DFT results

[HSE06] HfZrSSe3, sheet: IP = 6.34 eV
[PBEsol] orthorhombic In5N2PAs2(100) slab (space group #44), 7.8 Å thick layer: IP = 5.10 eV
[r2SCAN+D4] rhombohedral CsO3Br(11-20) slab (space group #160), 9.7 Å thick layer: IP = 6.86 eV
[LDA] trigonal GaAl3P3As(11-20) slab (space group #156), 9.7 Å thick layer: IP = 5.76 eV
[r²SCAN] orthorhombic CdHg2STe2(100) slab (space group #44), 11.2 Å thick layer: IP = 5.27 eV
[HSE06] monoclinic Cd5HgTe6(100) slab (space group #5), 13.8 Å thick layer: IP = 5.62 eV
[TASK] β-zinc molybdenum oxide(001) slab, 9.7 Å thick layer: IP = 8.12 eV
[r²SCAN] monoclinic Ba2CaB2S6(100) slab (space group #12), 14.9 Å thick layer: IP = 4.45 eV
[HSEsol] cubic NaCaCoH6(110) slab (space group #216), 4.9 Å thick layer: IP = 6.31 eV
[mBEEF] trigonal Rb2NaRhCl6(10-10) slab (space group #164), 6.0 Å thick layer: IP = 5.88 eV
[rev-vdW-DF2] monoclinic zirconium trisulphide (space group #11), free-standing 2D crystal, 1 ML: IP = 6.14 eV
[PBEsol] Ag2B2SSe3 (space group C2), (100) surface, 4.5 Å film: IP = 5.44 eV
[r²SCAN] tetragonal Mg3Hg2Se5(100) slab (space group #119), 8.5 Å thick layer: IP = 5.78 eV
[mTASK] trigonal CsNa5Bi2(11-20) slab (space group #156), 10.9 Å thick layer: IP = 2.61 eV
[HSEsol] In2Ga2As3Sb (space group Cm), (010) surface, 6.3 Å film: IP = 5.33 eV
[HSE06] YAl3O6, slab model of the (100) surface, film thickness ~10 Å, plane indexed on the ordered lattice: IP = 6.04 eV
[PBEsol] Ga2SeS, N substituting for S in a sheet, 1 in 8: IP = 5.67 eV
[LAK] tetragonal Na2AgCl3(110) slab (space group #139), 11.1 Å thick layer: IP = 5.72 eV
[r²SCAN] trigonal Ba2SH2(10-11) slab (space group #164), 10.2 Å thick layer: IP = 3.13 eV
[HSE06] HfGeO4 (space group I41/amd), (110) surface, 11.8 Å film: IP = 8.94 eV
[HISS] hexagonal Ba2Zn2SiSn(11-20) slab (space group #187), 4.5 Å thick layer: IP = 3.19 eV
[HSE06] rhombohedral Ra2AsI(11-20) slab (space group #166), 9.8 Å thick layer: IP = 3.29 eV
[r²SCAN] orthorhombic KNOF2(100) slab (space group #62), 10.3 Å thick layer: IP = 7.11 eV
[BLYP] PbClBr (space group Pnma), (110) surface, 3.9 Å film: IP = 6.72 eV
[HISS] orthorhombic Ca2ZrO4(100) slab (space group #55), 11.4 Å thick layer: IP = 7.23 eV
[HSE06] RbHg2InTe4 (space group I222), (010) surface, 4.4 Å film: IP = 5.82 eV
[r²SCAN] AgCd2AlS4 (space group I-42m), (100) surface, 5.7 Å film: IP = 6.39 eV
[r2SCAN+D3(BJ)-ATM] tetragonal In3Al2AsSb4(100) slab (space group #119), 8.9 Å thick layer: IP = 4.77 eV
[r²SCAN] tetragonal UPAs(100) slab (space group #129), 3.8 Å thick layer: IP = 5.67 eV
[SCAN+rVV10] rhombohedral Al2PAs(11-20) slab (space group #166), 7.2 Å thick layer: IP = 4.91 eV
[optB88-vdW] NaLiZnTe2 (space group P3m1), (11-20) surface, 13.3 Å film: IP = 5.06 eV
[rMS-RPBEl] orthorhombic LaBrI2 (space group #63), free-standing 2D crystal, 1 ML: IP = 6.24 eV